Calculations on the reaction NH3* → NH2* + H* on Ru(0001) precovered with 1.9 (Cp) per nm² (1.59 nm² cell) with RPBE//rev-vdW-DF2 yield an activation energy from the adsorbed reactant of 1.15 eV and an activation barrier for the back reaction starting from separately adsorbed products of 1.35 eV.

Calculations on the surface step cyclo[CH2CH2CH2CH2CH]* → cyclo[CH2CH2CH2CHCH]* + H* on the Al-terminated θ-CuAl2(001) surface with rev-vdW-DF2 (remark: this method missed its lab check) yield an activation energy from the adsorbed reactant of 1.00 eV.

With RPBE//rev-vdW-DF2, we obtain for bond scission in CH3O* yielding HCHO* + H* on hexagonal MoSi2(10-11) terminated by Si atoms (remark: the surface itself rearranges) an activation energy from the adsorbed reactant of 1.63 eV.

With RPBE//rev-vdW-DF2, we obtain for the elementary step *C6H6 → *cyclo[CCHCHCHCHCH] + *H on the Ir(111) facet an activation energy from the adsorbed reactant of 1.26 eV and a transition-state energy referenced to the vapour-phase reactant of 0.76 eV.